Li2ReCl6 (R-3, rhombohedral) by rVV10 (remark: doubtful) => orientationally averaged effective hole mass (harmonic average) 2.375 mₑ
lithium aluminum selenide (LiAlSe2) (P-3m1, trigonal) by SCAN+rVV10 => orientationally averaged effective hole mass (harmonic average) 0.487 mₑ
Sr3La3P3Te2Se (Cm, monoclinic) by optB88-vdW => orientationally averaged effective hole mass (harmonic average) 0.488 mₑ
NaScS2 (R3m) by M11-L => orientationally averaged effective hole mass (harmonic average) 0.607 mₑ
InSb2GaAlAs5 (Cm) by r²SCAN (remark: doubtful: the gap is so narrow that the bands may be inverted) => orientationally averaged effective hole mass (harmonic average) 0.264 mₑ
Hg3In3AsP2Se3 (Cm, monoclinic) by HSE => orientationally averaged effective hole mass (harmonic average) 0.133 mₑ, excess enthalpy over a mechanical mixture of R3m HgInAsSe and R3m HgInPSe -0.203 meV atom⁻¹
HgGeF6 (R-3, rhombohedral) by GGA-PBEsol (remark: doubtful) => orientationally averaged effective hole mass (harmonic average) 3.286 mₑ
K2AlO2F (P-3m1) by HSE (remark: doubtful) => orientationally averaged effective hole mass (harmonic average) 4.696 mₑ
SrMgO2 (P4/nmm, tetragonal) by r²SCAN+rVV10 (remark: doubtful) => orientationally averaged effective hole mass (harmonic average) 1.501 mₑ
Li3AuCl4 (R3m, rhombohedral) by vdW-DF2 (remark: doubtful) => orientationally averaged effective hole mass (harmonic average) 4.204 mₑ
BaCaF4 (Cmcm, orthorhombic) by MS-B86bl (remark: doubtful) => orientationally averaged effective hole mass (harmonic average) 4.607 mₑ
Al2GaN3 (P-3m1, trigonal) by GGA-PBEsol (remark: doubtful) => orientationally averaged effective hole mass (harmonic average) 1.399 mₑ